{"formula": "O_i defect in amorphous In-Ga-Zn oxide, cation ratio In:Ga:Zn = 2:3:1", "case": "at a site where it rests at charge 0 as a peroxide ion, with O bonded to Ga at 1.94 Å, In at 2.25 Å, Ga at 2.29 Å, and O bonded to In at 2.21 Å, In at 2.35 Å", "xc": "r²SCAN", "remark": "a learned potential made the glass; not checked against measurements, and a related check on crystals missed; the RPA puts such levels lower in energy; one site in one model", "(0/2-) defect level below the bottom of the conduction band [eV]": 0.91}
{"formula": "N_O in amorphous In-Zn oxide (In:Zn = 1:1)", "case": "in place of an O atom that had two Zn neighbors at 1.86 and 1.88 Å and one In neighbor at 2.07 Å", "xc": "DD-PBE0", "remark": "a learned potential made the glass; not checked against measurements, and a related check on crystals missed; one site in one model", "(+/-) defect level below the bottom of the conduction band [eV]": 0.78, "(+/-) defect level above the top of the valence band [eV]": 1.78}
{"formula": "interstitial H in non-crystalline In-Zn oxide of metal ratio In:Zn = 5:1", "case": "averaged across sites", "xc": "HSE06", "remark": "a learned potential made the glass; not checked against measurements; the RPA puts such levels lower in energy; some of its traps are shallow in r2SCAN, and may ionise in a larger cell", "(+/-) defect level below the bottom of the conduction band [eV]": -1.15, "depth of the ε(+1/-1) transition level below the CBM, after any downhill hop at each charge [eV]": -1.17}
{"formula": "self-trapped holes (a peroxide at charge +2) in amorphous InGaZnO4", "case": "on atoms within a few Å of an O site at the top of the valence band, originally bonded to Zn at 1.95 Å, Ga at 1.95 Å, Zn at 2.00 Å, In at 2.17 Å", "xc": "HISS", "remark": "a learned potential made the glass; not checked against measurements, and a related check on crystals missed; one site in one model", "(2+/0) defect level below the bottom of the conduction band [eV]": 2.33, "(2+/0) defect level above the top of the valence band [eV]": 0.93}